Simulation summary

formula & space group & case & theory & result \\
\hline
PtZr7O16 & P1 & - & DFT (r2SCAN) & density 6.41 g/cm3; formation energy ΔE$_{cp}$ relative to the most competing phases 42 meV atom⁻¹; cohesive energy 7.10 eV per atom \\
Fe$_{3}$Al$_{2}$B$_{2}$ & Cmmm, no. 65 & no spin & DFT (r2SCAN) & density 6.07 g/cm3; cohesive energy 4.97 eV per atom; total density of states (TDOS) at E$_{F}$ 0.76 per eV per atom \\
Co$_{3}$O$_{2}$(BO$_{3}$) & Pbam, no. 55 & - & r2SCAN+U & density 5.36 g/cm3; formation energy ΔE$_{cp}$ relative to the most competing phases 27 meV atom⁻¹ \\
Zr$_{2}$NiAl$_{3}$ & R$\bar{3}$m, no. 166 & - & DFT (r2SCAN) & density 5.37 g/cm3; formation energy ΔE$_{cp}$ relative to the most competing phases 8 meV atom⁻¹; cohesive energy 5.10 eV per atom; total density of states (TDOS) at E$_{F}$ 0.27 per eV per atom \\
CuPtTe4 & P2/m & - & r2SCAN+rVV10 & density 8.74 g/cm3; formation energy ΔE$_{cp}$ relative to the most competing phases 20 meV atom⁻¹; cohesive energy 3.56 eV per atom; total density of states (TDOS) at E$_{F}$ 0.49 per eV per atom \\
Cu$_{2}$SnSeS$_{2}$ & Cmc2$_{1}$, no. 36 & - & r2SCAN+rVV10 & density 5.19 g/cm3; formation energy ΔE$_{cp}$ relative to the most competing phases 33 meV atom⁻¹; cohesive energy 3.82 eV per atom \\
CaScPt$_{2}$ & P4/mmm, no. 123 & - & DFT (r2SCAN) & density 10.22 g/cm3; formation energy ΔE$_{cp}$ relative to the most competing phases -1 meV atom⁻¹; cohesive energy 5.52 eV per atom; total density of states (TDOS) at E$_{F}$ 0.44 per eV per atom \\
LuIn$_{7}$Se$_{20}$ & Cm, no. 8 & - & r2SCAN+rVV10 & density 5.46 g/cm3; formation energy ΔE$_{cp}$ relative to the most competing phases 80 meV atom⁻¹; cohesive energy 3.28 eV per atom \\
NdPtGa$_{3}$ & I$\bar{4}$m2, no. 119 & - & r2SCAN+rVV10 & density 9.74 g/cm3; formation energy ΔE$_{cp}$ relative to the most competing phases 76 meV atom⁻¹; total density of states (TDOS) at E$_{F}$ 0.38 per eV per atom \\
ordered Mg$_{0.25}$Zn$_{0.75}$Te & I$\bar{4}$2m, no. 121 & - & r2SCAN+rVV10 & density 5.16 g/cm3; formation energy ΔE$_{cp}$ relative to the most competing phases 14 meV atom⁻¹; cohesive energy 2.75 eV per atom \\
Zn$_{2}$In$_{2}$O$_{5}$ & R3m, no. 160 & - & DFT (r2SCAN) & density 6.30 g/cm3; formation energy ΔE$_{cp}$ relative to the most competing phases 94 meV atom⁻¹; cohesive energy 4.10 eV per atom \\
Cu$_{7}$RuV$_{8}$O$_{32}$ & P1, no. 1 & - & HSE06+D3 & density 4.84 g/cm3; formation energy ΔE$_{cp}$ relative to the most competing phases 160 meV atom⁻¹ \\
CsV$_{4}$S$_{8}$ & C2, no. 5 & - & DFT (r2SCAN) & density 2.94 g/cm3; formation energy ΔE$_{cp}$ relative to the most competing phases 11 meV atom⁻¹; cohesive energy 4.49 eV per atom \\
Hf$_{4}$RuCu & F$\bar{4}$3m, no. 216 & - & DFT (r2SCAN) & density 12.82 g/cm3; formation energy ΔE$_{cp}$ relative to the most competing phases 78 meV atom⁻¹; cohesive energy 6.23 eV per atom; total density of states (TDOS) at E$_{F}$ 0.91 per eV per atom \\
WCd$_{3}$Zn$_{4}$Sn$_{8}$Sb$_{16}$ & I$\bar{4}$, no. 82 & - & r2SCAN+rVV10 & density 5.89 g/cm3; formation energy ΔE$_{cp}$ relative to the most competing phases 110 meV atom⁻¹; cohesive energy 2.81 eV per atom \\
Ta$_{18}$Al$_{6}$C$_{13}$ & P$\bar{6}$2m, no. 189 & no spin & DFT (r2SCAN) & density 12.35 g/cm3; cohesive energy 7.73 eV per atom; total density of states (TDOS) at E$_{F}$ 0.33 per eV per atom \\